DFT results

An antimony–carbon defect pair (Sb_{Si}–C_{i}) in Si (charge +2, spin 1/2, about Cs symmetry, nucleus: Sb with 4 Si at 2.57 to 2.68 Å, part of the defect, 3.86 Å from the atom with the most spin) was studied in HSE06 hybrid DFT, where its CQ(¹²¹Sb) equals -49.0 MHz, its ηQ equals 0.24, its Voronoi spin population of the atom equals 0.001 electrons, its p-orbital spin population in the atom's PAW sphere equals -0.001 electrons and its integrated d spin density inside the atomic PAW sphere equals 0.001 electrons.